Computed values

Within r²SCAN, scheelite-type LuVO4 (space group I41/a) (+2.4% biaxial strain in the (110) plane, other dimensions held) is found to have a lowest ω_opt(Γ) (< 0 if imaginary) of 95.87 cm^-1, a relative permittivity εr (electronic contribution, averaged over directions) of 4.716 and a static refractive index n(0) averaged over directions of 2.172.
BaSrSi (space group F-43m) was studied in r²SCAN, where its lowest ω_opt(Γ) (< 0 if imaginary) equals 99.10 cm^-1.
Within r²SCAN, monoclinic Sc4AsSb2Bi (space group P2/m) (-3.6% biaxial strain in the (001) plane, other dimensions held) is found to have a lowest ω_opt(Γ) (< 0 if imaginary) of 73.48 cm^-1.
rhombohedral ZnSiAs2 (space group R3m) (at 4.5 GPa) was studied in r²SCAN, where its lowest ω_opt(Γ) (< 0 if imaginary) equals 62.48 cm^-1.
Within AM05, NiAs-type MgTe (space group P63/mmc) (+1% biaxial strain in the (0001) plane) is found to have a lowest ω_opt(Γ) (< 0 if imaginary) of 92.65 cm^-1, a relative permittivity εr (electronic contribution, averaged over directions) of 9.053, a static refractive index n(0) averaged over directions of 3.009 and a birefringence n∥ − n⊥ relative to the optic axis of 0.018.
Within LDA, monoclinic GeSbTe3 (space group P21/m) is found to have a lowest ω_opt(Γ) (< 0 if imaginary) of 42.08 cm^-1.
Within PET-OMat-S (machine-learned potential), LuNiF6 (space group R-3) is found to have a lowest ω_opt(Γ) (< 0 if imaginary) of 87.56 cm^-1.
tetragonal LaBiO2Te (space group I4mm) (on the lattice of LaYO2Te) was studied in PET-OMat-S (machine-learned potential), where its lowest ω_opt(Γ) (< 0 if imaginary) equals 50.19 cm^-1.